Simulation summary

* Bi5AuCa8 (I-4), neutral Ca vacancy defect (site 1 of 2), 28-atom simulation cell: GGA-PBEsol mean radial displacement of the defect's first coordination shell (positive outward) 0.027 Å, maximum host-atom displacement Δr_max 0.974 Å
* Hf2TiTe9 (P-1): HSE06+D3(BJ) calculated energy gap 0.0 eV
* BeO (P63/m), neutral native O interstitial, 36-atom simulation cell: revPBE0 calculated largest spacing between adjacent energy levels near the Fermi level 8.392 eV, calculated gap between the highest occupied and lowest unoccupied levels 8.392 eV; vs measured: undoped BeO (P63mc): band gap = 10.4 eV
* GeSi12C3 (P1), neutral Si vacancy defect (site 9 of 12), 32-atom simulation cell: r²SCAN mean radial displacement of the defect's first coordination shell (positive outward) -0.483 Å, maximum host-atom displacement Δr_max 1.451 Å
* SnVTi2 (P4/mmm), (110) surface, 4.7 Å thick film: PBEsol+SOC surface energy γ 1.7 J/m²
* InSc6S4 (P21/m): HISS DOS within ~0.4 eV of E_F 0.405 states/eV per atom
* NiTa2S4 (P-3m1), isolated sheet, 2-layer stack: v2-sregTM (remark: doubtful) work function Φ 5.8 eV
* RhIrTi4 (P4/mmm), (101) surface, 11.6 Å thick film: HSE work function Φ 3.3 eV